Task: estimate the r2SCAN on r2SCAN+rVV10 geometries result for a surface O atom (bonded to Si, and to Si of the adsorbate; 0.2 Å below the adsorbate-free surface's top heavy atom) beside reacted SiF2 (inserted into a surface Si-O bond) on OH-terminated amorphous SiO₂ (4.1 OH nm⁻²) (adsorbed at a surface density of 0.69 × 10¹⁴ per cm²) (remark: one small patch, and a learned potential made the glass; the surface is metastable, as it has a lower form; other products may be lower).
Answer: Bader charge of O (ground state) -1.60 e and Bader charge of O (with the core hole, counting its charge) -0.89 e